{"compound": "gas-phase reaction Si(iPr)Cl3 → SiHCl3 + propene", "method": "r²SCAN-D4//PBE0-D3(BJ)", "remark": "not checked against measurements", "ΔrH(298 K) [kJ/mol]": 138.2}
{"compound": "the gas-phase ligand exchange Al(CH3)3 + AlI3 → Al(CH3)2I + Al(CH3)I2", "method": "ωB97M-V//ωB97X-D3(BJ)", "remark": "not checked against measurements", "reaction enthalpy ΔH_r (298 K) [kJ/mol]": -31.2, "ΔG_r at 1 bar and 100 °C [kJ/mol]": -41.7, "ΔG_r at 1 bar and 200 °C [kJ/mol]": -44.7, "ΔG_r at 1 bar and 300 °C [kJ/mol]": -47.7, "ΔG_r at 1 bar and 400 °C [kJ/mol]": -50.8}
{"compound": "gas-phase reaction ZnH(SMe) → Zn + MeSH", "method": "r²SCAN-D4//PBE0-D3(BJ)", "remark": "not checked against measurements", "ΔrH(298 K) [kJ/mol]": 79.9}
{"compound": "protolytic elimination of C2H6 from Zn(C2H5)2 + N2H4 to form Zn(NH2NH)(C2H5) in the gas phase", "method": "ωB97M-V//ωB97X-D3(BJ)", "reaction enthalpy ΔH_r (298 K) [kJ/mol]": -45.3, "ΔG_r at 1 bar and 100 °C [kJ/mol]": -44.2, "ΔG_r at 1 bar and 200 °C [kJ/mol]": -43.8, "ΔG_r at 1 bar and 300 °C [kJ/mol]": -43.4, "ΔG_r at 1 bar and 400 °C [kJ/mol]": -43.0}
{"compound": "gas-phase reaction Mo(EtCp)2H2 + NH3 → Mo(EtCp)H2(NH2) + EtCpH", "method": "ωB97M-V//PBE0-D3(BJ)", "remark": "not checked against measurements", "ΔrH(298 K) [kJ/mol]": 218.7, "free energy change ΔG for the reaction at 298 K, 1 bar [kJ/mol]": 197, "free energy change ΔG for the reaction at 500 K, 1 bar [kJ/mol]": 182, "free energy change ΔG for the reaction at 700 K, 1 bar [kJ/mol]": 166}
{"compound": "gas-phase reaction Al(OMe)3 + H2O → Al(OH)(OMe)2 + MeOH", "method": "PBE0-D3(BJ)", "remark": "not checked against measurements", "ΔrH(298 K) [kJ/mol]": -2.3, "reaction entropy at 298 K and 1 bar [J/(mol K)]": 20}
{"compound": "gas-phase reaction GeMe3(NHiPr) → GeMe3(NH2) + propene", "method": "ωB97M(2)//PBE0-D3(BJ)", "remark": "not checked against measurements", "ΔrH(298 K) [kJ/mol]": 67.3}
{"compound": "gas-phase reaction MgH2 + NH3 → MgH(NH2) + H2", "method": "ωB97M(2)//PBE0-D3(BJ)", "remark": "not checked against measurements", "ΔrH(298 K) [kJ/mol]": -45.2}
{"compound": "gas-phase reaction CH3N(CH3)CH2CHNCH3 → CH3NCHCH2 + N(CH3)2", "method": "rev-vdW-DF2//PBE0-D3(BJ)", "remark": "not checked against measurements", "heat of reaction, ΔH, at 298 K [kJ/mol]": 263.2}
{"compound": "gas-phase reaction CO → C + O", "method": "rev-vdW-DF2//PBE0-D3(BJ)", "remark": "not checked against measurements", "heat of reaction, ΔH, at 298 K [kJ/mol]": 1104.4}
{"compound": "gas-phase oxidative addition RhCp + SiH2Cl2 → Rh(SiH2Cl)CpCl", "method": "r²SCAN-D4//ωB97X-D3(BJ)", "remark": "the same calculation in ωB97M-V missed its lab check on transition metals' reaction enthalpies", "reaction enthalpy ΔH_r (298 K) [kJ/mol]": -201.6}
{"compound": "gas-phase reaction SiCl(CH3)3 → SiCl(CH2)(CH3)2 + H", "method": "CCSD(T)//PBE0-D3(BJ)", "remark": "not checked against measurements", "heat of reaction, ΔH, at 298 K [kJ/mol]": 424.4}
{"compound": "gas-phase reaction SnH3(SiH3) → SnH2 + SiH4", "method": "ωB97M-V//PBE0-D3(BJ)", "remark": "not checked against measurements", "ΔrH(298 K) [kJ/mol]": 97.4, "free energy change ΔG for the reaction at 298 K, 1 bar [kJ/mol]": 59, "free energy change ΔG for the reaction at 500 K, 1 bar [kJ/mol]": 33, "free energy change ΔG for the reaction at 700 K, 1 bar [kJ/mol]": 8}
{"compound": "gas-phase reaction SiMe3(NEtMe) → SiMe3(NHMe) + C2H4", "method": "r²SCAN-D4//PBE0-D3(BJ)", "remark": "not checked against measurements", "ΔrH(298 K) [kJ/mol]": 79.5}
{"compound": "exchange reaction Ni(CH2CHCH2)2(g) + Al(CH3)3(g) → Ni(CH2CHCH2)(CH3)(g) + Al(CH2CHCH2)(CH3)2(g)", "method": "ωB97M-V//ωB97X-D3(BJ)", "remark": "not checked against measurements", "reaction enthalpy ΔH_r (298 K) [kJ/mol]": 136.0, "ΔG_r at 1 bar and 100 °C [kJ/mol]": 123.5, "ΔG_r at 1 bar and 200 °C [kJ/mol]": 119.6, "ΔG_r at 1 bar and 300 °C [kJ/mol]": 115.6, "ΔG_r at 1 bar and 400 °C [kJ/mol]": 111.5}
{"compound": "gas-phase reaction Si(OCH3)3(CH2CH2CH3) + SiH(OSiH3)3 → Si(OCH3)2(CH2CH2CH3)(Si(OSiH3)3) + CH3OH", "system": "second reactant: a molecular model of a hydride; surface modeled: silica", "method": "ωB97M-V//ωB97X-D3(BJ)", "remark": "not checked against measurements", "reaction enthalpy ΔH_r (298 K) [kJ/mol]": 136.4, "ΔG_r at 1 bar and 100 °C [kJ/mol]": 141.1, "ΔG_r at 1 bar and 200 °C [kJ/mol]": 142.4, "ΔG_r at 1 bar and 300 °C [kJ/mol]": 143.7, "ΔG_r at 1 bar and 400 °C [kJ/mol]": 144.9}
{"compound": "gas-phase ligand exchange Ru(Me-amd)2(CO)2 + Al(CH3)3 → Ru(Me-amd)(CH3)(CO)2 + Al(Me-amd)(CH3)2", "system": "Me-amd: N,N'-dimethylacetamidinate", "method": "PBE0-D3(BJ)//ωB97X-D3(BJ) (ωB97X-V for some structures)", "remark": "not checked against measurements", "reaction enthalpy ΔH_r (298 K) [kJ/mol]": -65.9}
{"compound": "gas-phase insertion WH2Cp2 + SiH2 → WH(SiH3)Cp2", "method": "PW6B95-D3(BJ)//ωB97X-D3(BJ)", "remark": "the same calculation in ωB97M-V missed its lab check on transition metals' reaction enthalpies", "reaction enthalpy ΔH_r (298 K) [kJ/mol]": -270.2}
{"compound": "gas-phase reaction P(OMe)3 → PH(OMe)2 + HCHO", "method": "CCSD(T)//PBE0-D3(BJ)", "remark": "not checked against measurements", "ΔrH(298 K) [kJ/mol]": 155.9}
{"compound": "gas-phase H2 activation by Co(CH2CHCH2)(CO)2 through oxidative addition to yield CoH2(CH2CHCH2)(CO)2", "method": "CCSD(T)//ωB97X-D3(BJ)", "remark": "the same calculation in ωB97M-V missed its lab check on transition metals' reaction enthalpies; a large T1 diagnostic; a species has a lower, rearranged form", "reaction enthalpy ΔH_r (298 K) [kJ/mol]": 15.6}
{"compound": "gas-phase reaction Ti(OEt)4 + SiH4 → TiH(OEt)3 + SiH3(OEt)", "method": "PBE0-D3(BJ)", "remark": "not checked against measurements", "ΔrH(298 K) [kJ/mol]": 68.2, "reaction entropy at 298 K and 1 bar [J/(mol K)]": 30}
{"compound": "gas-phase reaction RuO3 → RuO + O2", "method": "r²SCAN+rVV10//PBE0-D3(BJ)", "remark": "not checked against measurements; spin-orbit coupling is treated only roughly", "heat of reaction, ΔH, at 298 K [kJ/mol]": 468.0}
{"compound": "protolytic elimination of CH4 from In(CH3)3 + N2H4 to form In(NH2NH)(CH3)2 in the gas phase", "method": "r²SCAN-D4//ωB97X-D3(BJ)", "reaction enthalpy ΔH_r (298 K) [kJ/mol]": -50.8}
{"compound": "gas-phase reaction Si(CH3)3(N(CH3)2) + Si(OH)(CH3)(OSiH3)2 → Si(CH3)(OSiH3)2(OSi(CH3)3) + HN(CH3)2", "system": "second reactant: a molecular model of a silanol beside a methyl; surface modeled: a low-k organosilicate", "method": "PBE0-D3(BJ)//ωB97X-D3(BJ)", "remark": "not checked against measurements", "reaction enthalpy ΔH_r (298 K) [kJ/mol]": -75.3}
{"compound": "gas-phase reaction Hdmap → CH3N(CH3)CH2CHCH2 + H2O", "system": "Hdmap: 1-dimethylamino-2-propanol", "method": "RPBE//PBE0-D3(BJ)", "remark": "not checked against measurements", "heat of reaction, ΔH, at 298 K [kJ/mol]": 38.0}
{"compound": "gas-phase reaction RuCl4 → RuCl3 + Cl", "method": "optB88-vdW//PBE0-D3(BJ)", "remark": "not checked against measurements; a ground state's spin is unsure", "heat of reaction, ΔH, at 298 K [kJ/mol]": 284.4}
{"compound": "the gas-phase reaction Si(OMe)3(OiPr) → Si(OH)(OMe)3 + propene", "method": "ωB97M-V//PBE0-D3(BJ)", "remark": "not checked against measurements", "ΔrH(298 K) [kJ/mol]": 63.5, "free energy change ΔG for the reaction at 298 K, 1 bar [kJ/mol]": 9, "free energy change ΔG for the reaction at 500 K, 1 bar [kJ/mol]": -31, "free energy change ΔG for the reaction at 700 K, 1 bar [kJ/mol]": -71}
{"compound": "gas-phase reaction WBr6 + SiH4 → WHBr5 + SiH3Br", "method": "PBE0-D3(BJ)", "remark": "not checked against measurements", "ΔrH(298 K) [kJ/mol]": -17.8, "reaction entropy at 298 K and 1 bar [J/(mol K)]": 57}
{"compound": "gas-phase reaction Si(CH3)3(N(C(CH3)(NCH(CH3)2))(CH(CH3)2)) → Si(CH3)3(N(C(CH3)(NH))(CH(CH3)2)) + CH3CHCH2", "method": "r²SCAN+rVV10//PBE0-D3(BJ)", "remark": "not checked against measurements; a species has a lower, rearranged form", "heat of reaction, ΔH, at 298 K [kJ/mol]": 79.5}
{"compound": "the gas-phase protolysis Rh(C2H4)2Cp + HCOOH → Rh(C2H4)2(HCOO) + CpH", "method": "PW6B95-D3(BJ)//ωB97X-D3(BJ)", "remark": "the same calculation in ωB97M-V missed its lab check on transition metals' reaction enthalpies", "reaction enthalpy ΔH_r (298 K) [kJ/mol]": 81.8}
{"compound": "gas-phase reaction Al(N(CH3)2)(C2H5)2 → Al(N(CH3)2) + CH3CH2CH2CH3", "method": "r²SCAN-D4//PBE0-D3(BJ)", "remark": "not checked against measurements", "heat of reaction, ΔH, at 298 K [kJ/mol]": 111.8}
{"compound": "gas-phase reaction Y(NEt2)3 → YH(NEt2)2 + EtN=CHMe", "method": "PBE0-D3(BJ)", "remark": "not checked against measurements", "ΔrH(298 K) [kJ/mol]": 191.3, "reaction entropy at 298 K and 1 bar [J/(mol K)]": 211}